First-principles data

[r2SCAN] Cu2SO3 (P21/c): median optical excitation energy = 6.263 eV